Computed values

compound	space group	experiment	functional	result
SrIn2As2O7	R32	-	r2SCAN shifted to the HSE06 gap	refractive index at long wavelengths 1.76; electronic permittivity 3.11; refractive index at 589 nm 1.80; birefringence at long wavelengths 0.067; birefringence at 589 nm 0.076; Abbe number 26
LiAg2ScF6	P21/c	-	r2SCAN shifted to the HSE06 gap	refractive index at long wavelengths 1.62; electronic permittivity 2.62; refractive index at 589 nm 1.63; birefringence at long wavelengths 0.003; birefringence at 589 nm 0.003; Abbe number 60
Y$_{2}$NBr$_{2}$Cl	C2/m	-	r2SCAN+rVV10 shifted to the HSE06 gap	refractive index at long wavelengths 2.06; electronic permittivity 4.25; refractive index at 589 nm 2.12; birefringence at long wavelengths 0.059; birefringence at 589 nm 0.069; Abbe number 24
Tl3RuCl7	Cm, no. 8	-	r2SCAN+rVV10 shifted to the HSE06 gap	refractive index at long wavelengths 2.40; electronic permittivity 5.77; refractive index at 589 nm 2.70; birefringence at long wavelengths 0.301; birefringence at 589 nm 1.195; onset of direct absorption at 1 per μm 1.54 eV
AlAsBr$_{6}$	C2/m	-	r2SCAN+rVV10 shifted to the HSE06 gap	refractive index at long wavelengths 2.01; electronic permittivity 4.05; refractive index at 589 nm 2.11; birefringence at long wavelengths 0.121; birefringence at 589 nm 0.170; Abbe number 14
NaLi$_{2}$Np$_{3}$Se$_{6}$	C2/m	-	r2SCAN shifted to the HSE06 gap	refractive index at long wavelengths 2.62; electronic permittivity 6.85; refractive index at 589 nm 3.06; birefringence at long wavelengths 0.359; birefringence at 589 nm 0.849; onset of direct absorption at 1 per μm 1.48 eV
LiPdGaF$_{6}$	P$\bar{3}$1c	-	r2SCAN shifted to the HSE06 gap	refractive index at long wavelengths 1.56; electronic permittivity 2.45; refractive index at 589 nm 1.58; birefringence at long wavelengths 0.005; birefringence at 589 nm 0.008; Abbe number 39
K$_{4}$La$_{3}$ScS$_{8}$	R$\bar{3}$m	-	r2SCAN+rVV10 shifted to the HSE06 gap	refractive index at long wavelengths 2.18; electronic permittivity 4.73; refractive index at 589 nm 2.29; birefringence at long wavelengths 0.127; birefringence at 589 nm 0.163; Abbe number 13
FrY(BH$_{4}$)$_{4}$	I4$_{1}$/a	-	r2SCAN shifted to the HSE06 gap	refractive index at long wavelengths 1.57; electronic permittivity 2.46; refractive index at 589 nm 1.59; birefringence at long wavelengths 0.008; birefringence at 589 nm 0.008; Abbe number 45
Nd$_{2}$B$_{8}$O$_{15}$	P2/c	-	r2SCAN shifted to the HSE06 gap	refractive index at long wavelengths 1.79; electronic permittivity 3.19; refractive index at 589 nm 1.80; birefringence at long wavelengths 0.008; birefringence at 589 nm 0.008; Abbe number 76
C16H13NO3S2	P21	-	r2SCAN+rVV10 shifted to the HSE06 gap	refractive index at long wavelengths 1.88; electronic permittivity 3.53; refractive index at 589 nm 1.96; birefringence at long wavelengths 0.125; birefringence at 589 nm 0.182; Abbe number 13
Sr$_{2}$YCu$_{2}$CoO$_{7}$	Ima2	-	r2SCAN+U shifted to the HSE06 gap	refractive index at long wavelengths 2.20; electronic permittivity 4.84; refractive index at 589 nm 2.36; birefringence at long wavelengths 0.227; birefringence at 589 nm 0.354; Abbe number 8.2
Cs$_{2}$SnO$_{2}$	P2$_{1}$2$_{1}$2$_{1}$	-	r2SCAN+rVV10 shifted to the HSE06 gap	refractive index at long wavelengths 1.98; electronic permittivity 3.93; refractive index at 589 nm 2.10; birefringence at long wavelengths 0.044; birefringence at 589 nm 0.087; Abbe number 8.7
RbBeAs	C2/m	-	r2SCAN+rVV10 shifted to the HSE06 gap	refractive index at long wavelengths 2.40; electronic permittivity 5.74; refractive index at 589 nm 2.66; birefringence at long wavelengths 0.484; birefringence at 589 nm 0.740; onset of direct absorption at 1 per μm 2.72 eV
K$_{2}$NaMoO$_{4}$	I$\bar{4}$	-	r2SCAN+U shifted to the HSE06 gap	refractive index at long wavelengths 1.79; electronic permittivity 3.22; refractive index at 589 nm 1.85; birefringence at long wavelengths 0.076; birefringence at 589 nm 0.081; onset of direct absorption at 1 per μm 2.38 eV
BaCaMgSbAs	Cmc2$_{1}$	-	r2SCAN+rVV10 shifted to the HSE06 gap	refractive index at long wavelengths 2.92; electronic permittivity 8.53; refractive index at 589 nm 3.68; birefringence at long wavelengths 0.102; birefringence at 589 nm 0.372; onset of direct absorption at 1 per μm 1.85 eV
low gallium albite (NaGaSi$_{3}$O$_{8}$)	-	NaGaSi3O8 (phase not stated): refractive index 1.552 (at 589 nm, least principal value)	r2SCAN shifted to the HSE06 gap	refractive index at long wavelengths 1.54; electronic permittivity 2.38; refractive index at 589 nm 1.55; birefringence at long wavelengths 0.015; birefringence at 589 nm 0.015; Abbe number 76
Na2Np2O7	P21/c	-	r2SCAN shifted to the HSE06 gap	refractive index at long wavelengths 1.97; electronic permittivity 3.89; refractive index at 589 nm 2.03; birefringence at long wavelengths 0.066; birefringence at 589 nm 0.036; Abbe number 24
LiGaRh4O8	F-43m	-	r2SCAN shifted to the HSE06 gap	refractive index at long wavelengths 2.42; electronic permittivity 5.88; refractive index at 589 nm 2.57; onset of direct absorption at 1 per μm 2.87 eV; calculated onset above band gap 0.19 eV; onset of direct absorption at 10 per μm 3.24 eV
diarsenic trisulfide	R$\bar{3}$m	As2S3 (P21/c): electronic permittivity 7.5; As2S3 (amorphous): refractive index 2.521 (at 800 nm); As2S3 (orpiment, P21/c): size of the birefringence 0.6 (at 589 nm)	r2SCAN+rVV10 shifted to the HSE06 gap	refractive index at long wavelengths 4.54; electronic permittivity 20.6; refractive index at 589 nm 5.70; birefringence at long wavelengths 0.592; birefringence at 589 nm 1.171; onset of direct absorption at 1 per μm 1.42 eV
Zn2(O2)F4	Cm	-	r2SCAN+rVV10 shifted to the HSE06 gap	refractive index at long wavelengths 1.48; electronic permittivity 2.18; refractive index at 589 nm 1.49; birefringence at long wavelengths 0.068; birefringence at 589 nm 0.070; Abbe number 65
Na3Y3NpS8	R-3m	-	r2SCAN shifted to the HSE06 gap	refractive index at long wavelengths 2.14; electronic permittivity 4.58; refractive index at 589 nm 2.22; birefringence at long wavelengths 0.146; birefringence at 589 nm 0.174; Abbe number 18
BaPbBr$_{2}$F$_{2}$	P4mm	-	r2SCAN shifted to the HSE06 gap + SOC	refractive index at long wavelengths 2.01; electronic permittivity 4.04; refractive index at 589 nm 2.08; birefringence at long wavelengths 0.073; birefringence at 589 nm 0.088; Abbe number 19
NaErCl$_{4}$	P2/c	-	r2SCAN+rVV10 shifted to the HSE06 gap	refractive index at long wavelengths 1.70; electronic permittivity 2.90; refractive index at 589 nm 1.73; birefringence at long wavelengths 0.026; birefringence at 589 nm 0.029; Abbe number 43